* In23Sc8Sr in P4/mmm: r²SCAN formation energy -0.38 eV/atom
* Pb2Bi2Te5 in P-3m1: HSE06+D3 formation energy -0.33 eV/atom [experiment: formation enthalpy = -225 kJ/mol]
* CdMgS2 in R-3m: r²SCAN+rVV10 formation energy -1.20 eV/atom
* Ag2ZnSiS4 in Pc: r²SCAN+rVV10 formation energy -0.61 eV/atom
* Zn2Pt6Li in P42/mnm: r²SCAN formation energy -0.45 eV/atom
* ThIrSi3 in I4mm: r²SCAN formation energy -0.85 eV/atom
* KPtGe2 in Cmcm: r²SCAN formation energy -0.39 eV/atom
* Lu2Se in P63/mmc: r²SCAN formation energy -1.18 eV/atom
* HoTlSe2 in R-3m: r²SCAN+rVV10 formation energy -1.61 eV/atom
* Ir8Co in I4/mmm: r²SCAN formation energy 0.03 eV/atom
* SnCa3Te4 in P4/mmm: GGA-PBEsol formation energy -1.30 eV/atom
* Fe5Ge2B in I4/mcm: r²SCAN formation energy -0.01 eV/atom
* CaTi2SnO6 in I4mm: r²SCAN formation energy -2.92 eV/atom
* In4ZnP4S in R3m: r²SCAN+rVV10 formation energy -0.44 eV/atom
* Fe5Co6Ga in Immm: OFR2 formation energy -0.15 eV/atom
* Pt4Ba2Ge5 in Cmcm: r²SCAN formation energy -0.76 eV/atom
* TaTe2 in P-6m2: rev-vdW-DF2 formation energy -0.31 eV/atom
* PbMg7Cd4Zn4S16 in I-4, no spin: r²SCANh formation energy -1.20 eV/atom
* Mn8Ba8O21 in Pm: r²SCAN+U formation energy -2.56 eV/atom
* NbHf4N5 in I4/m: GGA-PBEsol formation energy -1.75 eV/atom
* U16Co24Si7 in P-3m1, no spin: r²SCAN formation energy -0.29 eV/atom
* Ag2BeSnS4 in I-42m: r²SCAN+rVV10 formation energy -0.51 eV/atom
* Li2MnN2 in Ibam: r²SCANh formation energy -0.54 eV/atom
* InPd6Nb in P4/mmm: r²SCAN formation energy -0.50 eV/atom
* half-Heusler ZrIrAs in F-43m: r²SCAN formation energy -1.06 eV/atom
* RuBi24As7S48 in P1: r²SCAN+rVV10 formation energy -0.34 eV/atom
* RbMo3S3 in P63/m: r²SCAN formation energy -0.96 eV/atom
* Y4SbS2 in Cmcm: r²SCAN formation energy -1.71 eV/atom
* YPtAs in P63/mmc: r²SCAN formation energy -1.39 eV/atom
* Ba2F5 in R-3m: r²SCAN+rVV10 formation energy -3.62 eV/atom
* α-MnSrO3 in P63/mmc: r²SCAN+U formation energy -2.55 eV/atom
* InCu2Mg6 in P-62m: r²SCAN formation energy -0.02 eV/atom